DFT results

At the PBE0-D3(BJ)//ωB97X-D3(BJ) level, the gas-phase dissociative electron attachment e⁻ + Ir(iPr-amd)(CO)2 → Ir(CO)2⁻ + iPr-amd (iPr-amd: N,N'-diisopropylacetamidinato) (remark: not checked against measurements) shows a thermochemical threshold at 0 K of 2.46 eV.

At the transition-state theory on rev-vdW-DF2//r2SCAN+rVV10 level, the reaction HfCpCl3 → Hf(C5H5)Cl2* + Cl* (HfCpCl3 = trichloro(cyclopentadienyl)hafnium) at a full inhibitor layer of bis(dimethylamino)dimethylsilane (bound by SiMe2(NMe2)2 → SiC6H17N2* + ½ H2; 1.9 per nm²) on bare Ru(0001) (1.57 nm² cell, gas at 10 Pa) (remark: not checked against measurements; from a constrained structure, not a true saddle; the inhibitors move aside, over an unknown barrier; the top may be a constrained point on the way into the layer; with estimated vibrations) shows a log10 k_fwd (k_fwd in s⁻¹, adsorbed reactant) at 250 °C of 0.8.

At the scalar-relativistic r2SCAN level, an isolated neutral B–Se atom pair (lowest electronic state found, the interaction energy over the bare nuclei's repulsion) (remark: not checked against measurements) shows a ratio of the interatomic potential to the unscreened nuclear Coulomb repulsion at 0.8 Å of 0.0266, a ratio of the interatomic potential to the unscreened nuclear Coulomb repulsion at 0.9 Å of 0.0188, a ratio of the interatomic potential to the unscreened nuclear Coulomb repulsion at 1 Å of 0.0125, a ratio of the interatomic potential to the unscreened nuclear Coulomb repulsion at 1.1 Å of 0.00758, a ratio of the interatomic potential to the unscreened nuclear Coulomb repulsion at 1.2 Å of 0.00377 and a ratio of the interatomic potential to the unscreened nuclear Coulomb repulsion at 1.3 Å of 0.000971.

At the r2SCAN+rVV10 level, the reaction In* + 3 F* + 2 HNMe2(g) → In vacancy + InF(NMe2)2(g) + 2 HF(g) at a top In atom (originally bonded to 6 F) on InF3(01-12) (1.17 nm² cell) (remark: this method missed its lab check on which materials etch) shows an overall energy of reaction per atom etched of 6.04 eV.

According to transition-state theory on r2SCAN+rVV10, the reaction MoO2Cl2 → MoO2Cl* + Cl* at a full inhibitor layer of ethanol (bound by EtOH → C2H5O* + ½ H2; 4.7 per nm²), less one molecule per cell, on bare (111) face of copper (1.48 nm² cell, gas at 10 Pa) (remark: not checked against measurements; the inhibitors move aside, over an unknown barrier; with estimated vibrations) has an Arrhenius parameter E_a for the rate constant from the adsorbed state at 400 °C of 0.28 eV, a log10(A / s⁻¹) for the reaction from the adsorbed state at 400 °C of 13.2, a log10 k_fwd (k_fwd in s⁻¹, adsorbed reactant) at 400 °C of 11.1, a log10(k_−1/s⁻¹) for the reverse step at 400 °C of 10.2 and a log10 of the site-normalised forward rate (s⁻¹) at 400 °C, reverse step neglected of 4.2.

At the r²SCAN level, S on O's site next to a vacancy of Si in α-quartz SiO2 (P3221) (charge -2, atom: O with 1 Si at 1.62 Å and 1 S at 1.71 Å, 1.4 Å from the defect) shows a ground-state q_Bader(O) of -1.35 e and a shift in the QTAIM atomic charge of O from its value in the defect-free crystal of 0.27 e.

At the ωB97X-D3(BJ) level, gaseous AlCl2(NiPr2)⁻ (doublet, anion of: dichloro(diisopropylamido)aluminium) shows a highest Cl Hirshfeld spin population of 0.08 and a Hirshfeld spin population on the diisopropylamido ligand of 0.12.

According to B2GP-PLYP-D3(BJ)//ωB97X-D3(BJ), the gas-phase dissociative electron attachment e⁻ + n-C3F7OCF=CF2 → CF3CF2CFOCFCF2⁻ + F (parent molecule: perfluoro(propyl vinyl ether)) (remark: not checked against measurements) has a thermochemical threshold at 0 K of 2.70 eV.

At the CCSD(T)//PBE0-D3(BJ) level, the gas-phase reaction Zr(iBu)(OMe)3 → Zr(OMe)3 + iBu (remark: not checked against measurements) shows a bond dissociation enthalpy at 298 K of 283.9 kJ/mol.

At the HSE06 on r2SCAN geometries level, an O atom (bonded to 2 In and 2 Zn; 3.57 Å from the defect) at an O vacancy (charge 0; the missing O was bonded to 2 In and 1 Zn; nearest metals In at 1.3 Å, In at 2.2 Å, Zn at 2.8 Å, Ga at 3.2 Å and In at 3.5 Å) in amorphous oxide with a metal composition of In:Ga:Zn = 3:1:1 (remark: such values missed their lab check; a learned potential made the glass; includes a lasting rearrangement of the glass) shows a ¹⁷O quadrupole coupling C_Q (eQV_zz/h) of 2.40 MHz.

According to HSE06 on r2SCAN geometries, In2O3 (Ia-3) with W on 6.25% of the In sites (1.9×10²¹ cm⁻³) (periodic array of neutral dopants, site beside 6 O, at the undoped r2SCAN lattice, site symmetry 2, no spin-orbit coupling) (remark: not checked against measurements; another form is close in energy, and other methods may prefer it; one dopant per cell can't show mixed charge states) has a number of conduction electrons per impurity atom of 1.

At the HSE06-D3(BJ) on r2SCAN+rVV10 geometries level, AbA/CaC/BcB/CbC-stacked 4-layer MoS₂ (sites lettered from the bottom, anions in capitals) (remark: not checked against measurements) shows an electrostatic potential step Δφ across the slab (vacuum above minus below) of 102.4 mV and a 2D sheet polarization normal to the plane (positive toward the top) of 0.907 pC/m.

According to r²SCAN, self-diffusion along a grain boundary in fcc Ir (Σ9 symmetric tilt, plane (221), axis [1-10]) (remark: this method missed its lab check) has an Ir monovacancy formation energy of 1.35 eV and a SIA formation energy of Ir of 2.77 eV.

At the r2SCAN+rVV10 level, rutile-type TiO₂ with 6 Ge substituted for Ti per 8 formula units (one quasi-random cell, stress-free, space group Imm2) (remark: not checked against measurements) shows a mean Ti–X distance (X = bonded atom) of 1.941 Å, a shortest bond distance involving titanium of 1.932 Å, an effective CN of Ti atoms of 6, a largest deviation of Ti from its ideal lattice site of 0.00 Å, a mean Ge–X distance (X = bonded atom) of 1.894 Å and a shortest bond distance involving germanium of 1.864 Å.

At the CCSD(T)//PBE0-D3(BJ) level, the gas-phase reaction CH3C(CH2)OH → CH3C(CH2)O + H shows a reaction enthalpy at 298 K of 354.6 kJ/mol.

At the scalar-relativistic ωB97M-V level, an isolated neutral W–Ir atom pair (lowest electronic state found, relative to the separate atoms) (remark: not checked against measurements; lacks spin-orbit coupling, which matters here) shows a two-body interaction energy at 1.8 Å separation of -0.784 eV and a two-body interaction energy at 2 Å separation of -3.430 eV.

At the detailed balance with unit sticking on r2SCAN+rVV10//rev-vdW-DF2 level, SiCl2I2 adsorbed on Si-terminated C54-TiSi2(111) (remark: the same calculation in rev-vdW-DF2 missed its lab check on binding energies) shows a common logarithm of the desorption rate coefficient k_des in s⁻¹ at 200 °C of 11.6, a common logarithm of the desorption rate coefficient k_des in s⁻¹ at 300 °C of 12.5 and a common logarithm of the desorption rate coefficient k_des in s⁻¹ at 400 °C of 13.1.

According to LAK ΔSCF on r2SCAN geometries, an In atom (neighbours O at 2.04, 2.11, 2.13, 2.16 and 2.20 Å; nearest metal In at 3.18 Å) in amorphous InGaZnO4 of low density (4.75 g/cm³) (defect-free, quenched sample 6) (remark: not checked against measurements; a learned potential made the glass) has an In 3d chemical shift in binding energy, referenced to the average of all In sites in the defect-free film of -0.05 eV.

At the PBE0-D3(BJ)/SMD//B3LYP-D4 with no outer waters level, the aqueous conversion of [Zr(H3SiO4)(OH)(H2O)6]²⁺ (dodecahedral, singlet, ligand bound by 1 O, protonated at O ×3) to [Zr(H3SiO4)(OH)(H2O)5]²⁺ (pentagonal bipyramidal, singlet, ligand bound by 1 O, protonated at O ×3) (balanced by liquid water; ligand, in any protonation state: silicate) (remark: not checked against measurements) shows a change in standard Gibbs free energy at 25 °C of -10.0 kJ/mol.

According to GGA-PBEsol, interstitial boron atom at the 1/2⟨111⟩ screw dislocation in W (Im-3m) (Burgers vector 1/2⟨111⟩, line along ⟨111⟩, one defect per 8.2 Å of line) (remark: the same calculation in r2SCAN missed its lab check) has a defect–dislocation binding energy, positive for attraction of 2.15 eV.

At the DFT-LDA level, Y-doped monoclinic HfO₂ (P21/c) with Y on 6.25% of cation sites and charge-compensating vacancies on 1.56% of O sites (clamped to the polar phase's (111) plane at +3% biaxial strain, in its own lowest orientation, one quasi-random Hf30Y2O63 cell) (remark: not checked against measurements) shows a shortest pseudocubic lattice parameter of 4.932 Å, an intermediate pseudocubic lattice parameter of 5.092 Å and a longest pseudocubic lattice parameter of 5.295 Å.

At the r2SCAN+rVV10 level, the ligand transfer O* + NbF5 → O-NbF4* + F*, which hands F to a top Hf atom (originally bonded to 5 O) on bare amorphous HfO₂ surface (1.19 nm² cell) (remark: not checked against measurements; a higher saddle may lie on the way; one patch of a glass that a learned potential made) shows an E_TS relative to the separated reactants of -3.33 eV and an activation energy of the reverse reaction of 0.13 eV.

According to r2SCAN+rVV10//rev-vdW-DF2, the reaction H2* → 2 H* on Mo(110) precovered with 1.1 C6H6 per nm² (1.75 nm² cell) (remark: not checked against measurements) has a reaction energy with each species adsorbed separately of -1.18 eV.

At the r²SCAN level, an O atom (bonded to 3 Ga; 3.04 Å from the defect) at an O vacancy holding one H (charge -1; as H on metal; the missing O was bonded to 3 Ga; nearest metals Ga at 1.5 Å, Ga at 1.7 Å, Ga at 2.1 Å, Ga at 3.2 Å and Ga at 3.4 Å) in amorphous ternary oxide containing gallium and zinc in a mole ratio of 5 to 1 (remark: not checked against measurements; a learned potential made the glass; metals trap two of the electrons, and in HSE06 such forms are almost never as stable as charge +1; without the cell's charged background, about 0.2 eV higher per unit of positive charge; with the core hole its sign may differ) shows an initial-state O 1s binding energy relative to the average for oxygen in the defect-free film of -0.39 eV and an initial-state O 1s core-level binding energy shift relative to the same atom in the defect-free structure of -0.16 eV.

At the DLPNO-CCSD(T)/CBS//B3LYP-D4 plus ωB97M-V/SMD solvation level, the cleavage of the Si–N bond by aqueous OH⁻ in the Si(OH)₃-NHCH₃ cluster model of SiCN (3 further explicit waters, etchant at 1 mol/L, associative path) (remark: this method missed its lab check; in ωB97M-V/SMD it lies below a neighboring minimum, so is no barrier from that side) shows a ΔG(TS3, H transfer) vs. separated reactants at 25 °C of 1.4 kJ/mol.

According to PBEsol on HSE06 geometries, a V_N-Hᵢ pair in h-BN (at the measured lattice, charge -1, spin 1/2, about Cs symmetry, nucleus: N with 3 B at 1.44 to 1.45 Å, 3.28 Å from the atom with the most spin, mean of 2 alike) has an isotropic part of the nitrogen-14 hyperfine tensor of 1.94 MHz, a nitrogen-14 anisotropic hyperfine parameter (A∥ − a)/2 of 0.34 MHz, a C_Q(¹⁴N) of 0.10 MHz and a Voronoi atomic spin population ρ of 0.010 electrons.

At the CCSD(T)//ωB97X-D3(BJ) level, the gas-phase bond fission of CFI₃ yielding CFI₂ + I (remark: not checked against measurements) shows a dissociation energy at 0 K of 1.79 eV.

According to ωB97M-V//ωB97X-D3(BJ), gaseous CuCl (name: copper monochloride) has a Cl 3p weight in the hole orbital created by vertical ionization of 73 %, a Cu 3d weight in the hole orbital created by vertical ionization of 26 % and a r_rms of the orbital vacated on vertical ionisation of 1.4 Å.

According to B2GP-PLYP-D3(BJ)//ωB97X-D3(BJ), gas-phase negative ion formation via e⁻ + SiHFBrI → SiHBrI⁻ + F (remark: not checked against measurements) has a thermochemical threshold at 0 K of 3.74 eV.

According to scalar-relativistic PBE0, an isolated neutral N–Zr atom pair (lowest electronic state found, relative to the separate atoms) (remark: not checked against measurements) has a two-body interaction energy at 0.15 Å separation of 9280.8 eV, a two-body interaction energy at 0.2 Å separation of 5433.3 eV, a two-body interaction energy at 0.25 Å separation of 3496.6 eV, a two-body interaction energy at 0.3 Å separation of 2311.8 eV, a two-body interaction energy at 0.35 Å separation of 1575.8 eV and a two-body interaction energy at 0.4 Å separation of 1108.1 eV.

According to r2SCAN+rVV10, the CoSi₂(001)/Pca2_1-ZrO₂(001)/CoSi₂(001) junction in short circuit with Si termination of both electrodes (8 cation planes thick, fluorite-type CoSi2 strained to fit the film, abrupt single-domain model, polarization counted from cubic fluorite) (remark: not checked against measurements) has a min. principal electrode strain for lattice matching to the film (tensile > 0) of -4.7 % and an upper principal value of the electrode's lattice-mismatch strain when fitted to the film (positive if stretched) of -0.7 %.

At the HSE06 on r2SCAN geometries level, an O atom (bonded to 3 In and 1 Ga; 2.73 Å from the defect) at an O vacancy (charge +2; the missing O was bonded to 2 In and 2 Ga; nearest metals In at 2.2 Å, Ga at 2.4 Å, In at 2.5 Å, Ga at 2.6 Å and Ga at 3.4 Å) in amorphous In-Ga oxide (In:Ga = 3:1) (remark: such values missed their lab check; a learned potential made the glass; includes a lasting rearrangement of the glass) shows a ¹⁷O quadrupole coupling C_Q (eQV_zz/h) of 2.38 MHz.